| crystal | symmetry | system | functional | remark | formation energy [eV/atom] |
|---|---|---|---|---|---|
| rhombohedral Mg7S2Te5 | R3m, No. 160 | - | MACE-MPA-0 (machine-learned potential) | - | -1.00 |
| Cs2InH5 | P4/mmm | - | HSE | - | -0.10 |
| hexagonal InMg7 | P-6m2, No. 187 | - | r²SCAN | - | -0.04 |
| trigonal C2Si3Sn | P3m1, No. 156 | - | HSE | - | 0.44 |
| tetragonal Ni8Pt | I4/mmm, No. 139 | FM ordering | GGA-PBEsol | - | -0.02 |
| TiW2Al5 | P4/mmm | - | PET-MAD-S 1.6 (machine-learned potential) | - | -0.20 |
| Fe2Mn3Pt2Ni | Pmm2 | - | GGA-PBEsol | - | -0.01 |
| orthorhombic Cu4In4SSe7 | Imm2, No. 44 | - | WC | doubtful: it includes the strain energy of another functional's geometry | -0.38 |
| hexagonal ReRu3 | P6_3/mmc, No. 194 | - | MS1 | - | -0.10 |
| monoclinic NVZr3 | C2/m, No. 12 | - | r²SCAN | - | -0.70 |
| tetragonal BeGe2P4Sn | I-4, No. 82 | - | TM | doubtful: it relaxed to a cell whose proportions differ from the given one's by over 8% | 0.05 |
| LiSr2CuO4 | P4/mmm | - | vdW-DF2 | - | -2.33 |